Calculated properties

Hf₃S₈Te₂Zr₂ (P3̄m1), neutral S-on-Te antisite, 45-atom cell by optB88-vdW -> density of states within about 0.4 eV of the Fermi energy 0.217 states/eV per atom
Br₆HgRbSc (P312), (112̄0) slab, 7.1 Å film by HSEsol -> calculated direct gap E_g,dir 3.833 eV
F₅PdPt (C2/c), Ni incorporated on the Pt sublattice, 1 in 4 by HSE06 -> total magnetic moment per cell 2 μB, highest spin moment of any atom 1.767 μB
MgHf3Pd4 (P4/mmm), neutral Mg vacancy, 32-atom cell by r²SCAN -> average outward relaxation of the first-neighbor shell around the defect 0.131 angstrom, largest displacement of a host atom 0.242 angstrom
Al₃Ca₂Cu₇ (P2/m), In incorporated on the Al sublattice (next to 2 Al and 6 Cu), 1 in 6 by HSE06 -> density of states within about 0.4 eV of the Fermi energy 0.352 states/eV per atom
PtV₈, (101)-oriented film, about 11 Å thick ({310} on the underlying cubic axes), with Cr for the outermost V by PBEsol -> magnetic moment 0.16 Bohr magnetons per atom
NaO (Cmce), (110) surface, 10.7 Å film by r²SCAN -> E_vac − E_CBM 0.92 eV
BrCl₂Cs₃ (P3̄m1) by HSE06 -> calculated widest DOS gap near the Fermi level E_F 5.606 eV, calculated HOMO-LUMO gap 5.606 eV
Al₃Ga₄InN₈ (Pm) by HSE06 -> calculated widest DOS gap near the Fermi level E_F 3.217 eV, calculated HOMO-LUMO gap 3.217 eV
Ni₅Si₂ (Cccm) by r²SCAN -> a-axis length 5.656 angstrom, b-axis lattice constant 11.02 angstrom, c lattice constant 4.866 angstrom
Ag₂Al₇ (P3̄1m), (112̄0) slab, 5.1 Å film by r²SCAN -> surface energy 0.86 J/m2
BCdCl₂CsO₃Zn (R3) by HSE06 -> calculated E_g 4.75 eV
B11 AgTi (P4/nmm) by LDA -> density of states within about 0.4 eV of the Fermi energy 0.608 states/eV per atom
In₂SbSe (P4/mmm), (110) slab, 5.9 Å film by BEEF-vdW (remark: doubtful: it includes the strain energy of another functional's geometry) -> surface energy 0.20 J/m2
Si₅Sn₂ (C2/m), neutral Sn vacancy (next to 3 Si and 1 Sn), 42-atom cell, Sn-rich by r²SCAN (remark: doubtful) -> E_form 3.13 eV
Au₂Ti (I4/mmm), Mg incorporated on the Au sublattice, 5.56% Mg by PBEsol -> a-axis length 3.413 angstrom, c lattice constant 8.514 angstrom, average nearest-neighbor distance at the 10-coordinate dopant site 2.822 angstrom, relative change in volume per atom 0.509 %